{"compound": "Si2BP", "space_group": "I-42d", "method": "r²SCAN", "rigidity modulus [GPa]": 106, "modulus of elasticity in tension [GPa]": 247, "ν": 0.17, "volumetric mass density [g/cm^3]": 2.67, "bulk modulus B [GPa]": 126, "universal elastic anisotropy (A_U)": 0.23}
{"compound": "Ni8Pt2Sb", "space_group": "C2/m", "method": "r²SCAN", "principal EFG component V_zz at the Sb site [×10²¹ V/m²]": -2.04, "EFG asymmetry parameter η at the Sb site": 0.98, "size of the Sb NMR quadrupolar coupling C_Q [MHz]": 26.8, "highest NQR transition frequency for Sb [MHz]": 7.11}
{"compound": "V5SiB2", "space_group": "I4/mcm", "method": "r²SCAN", "imaginary part of the interband dielectric function at 3 eV": 17, "imaginary part of the interband dielectric function at 5 eV": 12}
{"compound": "Zr6AlSb2", "space_group": "P-62m", "method": "r²SCAN", "calculated VBM–CBM gap [eV]": 0.0}